First-principles data

Task: estimate the r²SCAN result for the (001) surface of Co4Ni5 (I4/mmm) (3.5 Å film).
Answer: surface energy 2.45 J/m2

Task: estimate the PET-OMat-S (machine-learned potential) result for a (110)-oriented surface of Ir-Ni compound Ir$_3$Ni (P4/mmm, no. 123) (5.7 Å slab).
Answer: surface energy 2.73 J/m2

Q: What does PBEsol give for a (10$\bar{1}$0)-oriented surface of lithium carbide LiC$_6$ (P6/mmm, no. 191) (11.2 Å slab)?
A: The surface energy is 4.09 J/m2.

Task: estimate the LDA result for a (101)-oriented surface of tetragonal scheelite BiVO$_4$ (4.7 Å slab) (remark: doubtful: it includes the strain energy of another functional's geometry).
Answer: surface energy 0.54 J/m2

Task: estimate the HSE06 result for the (110) surface of Sr3CaZn2 (P4/mmm) (10.9 Å film) (remark: doubtful: it includes the strain energy of another functional's geometry).
Answer: surface energy 0.48 J/m2

Task: estimate the AM05 result for a (010)-oriented surface of Ba-Au-Cu compound Ba$_2$AuCu (Amm2, no. 38) (9.1 Å slab) (remark: doubtful: it includes the strain energy of another functional's geometry).
Answer: surface energy 0.80 J/m2

Task: estimate the r²SCAN+SOC result for a (001)-oriented surface of hafnium tantalum nitride Hf$_4$TaN$_4$ (I4/m, no. 87) (6.8 Å slab).
Answer: surface energy 1.78 J/m2

Q: What does HSE06 give for orthorhombic AgNbSe3(100) surface (Cmcm) (5.2 Å thick film) (remark: doubtful: it includes the strain energy of another functional's geometry)?
A: The surface energy is 0.91 J/m2.

Q: What does r²SCAN+rVV10 give for a (110)-oriented surface of Ni$_2$Ge$_3$O$_8$ (C2/m, no. 12) (9.8 Å slab)?
A: The surface energy is 1.59 J/m2.

Task: estimate the MACE-MPA-0 (machine-learned potential) result for a (11$\bar{2}$0)-oriented surface of Zr-Pt-Pd-Ga compound Zr$_2$PtPdGa$_2$ (P$\bar{6}$m2, no. 187) (11.2 Å slab).
Answer: surface energy 1.62 J/m2

Task: estimate the r²SCAN result for the (100) surface of RbZnInAs2 (C2/m) (6.7 Å film).
Answer: surface energy 0.37 J/m2

Task: estimate the r²SCAN+SOC result for a (010)-oriented surface of Sr$_4$SbBr$_5$ (C2/m, no. 12) (9.2 Å slab) (remark: doubtful: it includes the strain energy of another functional's geometry).
Answer: surface energy 0.42 J/m2

Q: What does HSE03 give for a (100)-oriented surface of lanthanum cobalt germanide LaCoGe$_3$ (I4mm, no. 107) (8.6 Å slab) (remark: doubtful: it includes the strain energy of another functional's geometry)?
A: The surface energy is 1.10 J/m2.

Task: estimate the r²SCAN result for a (001)-oriented surface of Nb-Rh compound NbRh (P2/m, no. 10) (4.5 Å slab).
Answer: surface energy 2.18 J/m2

Task: estimate the PBEsol result for the (001) surface of V2TiO5 (Cmcm) (4.9 Å film).
Answer: surface energy 1.29 J/m2

Q: What does rev-vdW-DF2 give for a (110)-oriented surface of Sc$_3$Se$_2$S$_2$ (C2/m, no. 12) (3.5 Å slab) (remark: doubtful: it includes the strain energy of another functional's geometry)?
A: The surface energy is 0.92 J/m2.

Task: estimate the r²SCAN result for a (010)-oriented surface of BaAu$_2$GeTe$_4$ (I222, no. 23) (4.0 Å slab).
Answer: surface energy 0.19 J/m2

Task: estimate the SevenNet-0 (machine-learned potential) result for a (100)-oriented surface of Nb-Mo-Ru compound Nb$_6$MoRu (I4/mmm, no. 139) (9.1 Å slab).
Answer: surface energy 2.27 J/m2

Task: estimate the vdW-DF3-opt1 result for a (110)-oriented surface of calcium niobium oxide Ca$_2$Nb$_2$O$_7$ (C2/m, no. 12) (16.4 Å slab) (remark: doubtful: it includes the strain energy of another functional's geometry).
Answer: surface energy 0.88 J/m2

Task: estimate the vdW-DF2 result for a (11$\bar{2}$0)-oriented surface of Ba-Ag-Bi compound BaAgBi (P$\bar{6}$m2, no. 187) (9.7 Å slab) (remark: doubtful: it includes the strain energy of another functional's geometry).
Answer: surface energy 0.55 J/m2

Task: estimate the PET-MAD-S 1.6 (machine-learned potential) result for a (11$\bar{2}$0)-oriented surface of zirconium lead carbide Zr$_2$PbC (P6$_3$/mmc, no. 194) (6.7 Å slab).
Answer: surface energy 1.93 J/m2

Q: What does PBEsol give for the (101) surface of Cs2Ga3 (I4/mmm) (11.6 Å film)?
A: The surface energy is 0.16 J/m2.

Task: estimate the PBEsol result for a (100)-oriented surface of Ru-Co compound Ru$_2$Co$_3$ (C2/m, no. 12) (7.2 Å slab).
Answer: surface energy 3.30 J/m2

Task: estimate the r²SCAN result for a (110)-oriented surface of Ir-Ni compound Ir$_8$Ni (I4/mmm, no. 139) (11.4 Å slab).
Answer: surface energy 3.04 J/m2

Q: What does r²SCAN+SOC give for a (010)-oriented surface of Sc-Ir-Pt compound Sc$_6$Ir$_5$Pt (Cmmm, no. 65) (6.6 Å slab)?
A: The surface energy is 2.02 J/m2.

Task: estimate the PBEsol result for a (100)-oriented surface of tantalum vanadium germanide Ta$_4$VGe$_3$ (I4/mcm, no. 140) (10.0 Å slab).
Answer: surface energy 2.75 J/m2

Task: estimate the r²SCAN result for a (001)-oriented surface of barium platinum germanide BaPtGe (P2$_1$3, no. 198) (13.5 Å slab).
Answer: surface energy 0.95 J/m2

Q: What does WC give for a (001)-oriented surface of B-Ta$_2$O$_5$ (C2/c, no. 15) (8.0 Å slab) (remark: doubtful: it includes the strain energy of another functional's geometry)?
A: The surface energy is 1.59 J/m2.

Q: What does r²SCAN give for tetragonal SrRuFeGe2(100) surface (I-4m2) (8.2 Å thick film)?
A: The surface energy is 1.25 J/m2.

Task: estimate the HSEsol result for a (010)-oriented surface of ordered Cd$_{0.75}$Hg$_{0.25}$S$_{0.75}$Se$_{0.25}$ (Cm, no. 8) (10.4 Å slab) (remark: doubtful: it includes the strain energy of another functional's geometry).
Answer: surface energy 0.34 J/m2

Task: estimate the LDA result for a (110)-oriented surface of La-Ag-In-Ga compound LaAgInGa (F$\bar{4}$3m, no. 216) (12.6 Å slab) (remark: doubtful: it includes the strain energy of another functional's geometry).
Answer: surface energy 0.94 J/m2

Q: What does PET-OMAD-S (machine-learned potential) give for a (010)-oriented surface of anticotunnite Li$_2$O (4.6 Å slab)?
A: The surface energy is 0.81 J/m2.